| Compound | Space group | System | Functional | Remark | Result |
|---|---|---|---|---|---|
| SrPt2CuSi2 | P-3m1 | - | r²SCAN | - | lattice parameter a 4.159 Å; c-axis lattice parameter 7.271 Å; ρ_calc 9.110 g/cc; ⟨dNN⟩ 2.614 Å; shortest interatomic distance 2.401 Å |
| 1T-palladium diselenide(11-20) surface | - | thickness t = 7.5 Å | r²SCAN+rVV10 | doubtful: it includes the strain energy of another functional's geometry | surface energy 0.96 J m-2 |
| HfZrAl | P6_3/mmc | - | r²SCAN | - | atomic volume 20.1 Å³/atom |
| BiAlO3(001) surface | Pcca | thickness t = 4.9 Å | r²SCAN+D4 | - | calculated minimum vertical band gap 2.718 eV |
| Cu2SnTe3 | Cm | iodine on the tellurium site (next to 3 Cu and 1 Sn), substituted fraction x = 1/15 | PET-OMat-S (machine-learned potential) | - | substitutional energy 0.10 eV |
| BaTa2O6 | P-31m | - | MACE-MPA-0+D3(BJ) (machine-learned potential) | - | E_f -3.20 eV atom⁻¹ |
| Ag3LaGa2O6 | C2/m | - | PBEsol | - | elastic Debye temperature θD 325.4 K |
| YSc2AlO6 | R3 | neutral vacancy on the aluminum sublattice, cell size N_atoms = 40 | HISS | - | calculated widest gap in the density of states around EF 3.717 eV; calculated highest occupied to lowest unoccupied eigenvalue gap 2.480 eV; total spin magnetic moment of the cell 3 Bohr magnetons; largest local magnetic moment (spin contribution) 0.825 Bohr magnetons |
| BiBr (bismuth monobromide) | P-1 | lead on the bismuth site (site 1 of 4), substituted fraction x = 1/16 | PBEsol+D3(BJ) | doubtful: it relaxed to a cell whose proportions differ from the given one's by over 8% | total spin magnetic moment of the cell 0.000 Bohr magnetons; largest local magnetic moment (spin contribution) 0.000 Bohr magnetons |
| Ba2Ti6O13 | C2/m | yttrium on the titanium site (site 3 of 3), substituted fraction x = 1/12 | HSE06 | - | DOS near EF (about ±0.4 eV) 0.092 states/eV per atom |
| YPt3As | I4mm | (100) surface, 4.0 Å film | r²SCAN+SOC | - | calculated bandgap energy 0.00 eV |
| Mg3Zn5S5Te3 | P3m1 | neutral O interstitial, 48-atom cell, from the pure elements | SevenNet-0 (machine-learned potential) | - | defect formation enthalpy ΔHf -2.64 eV |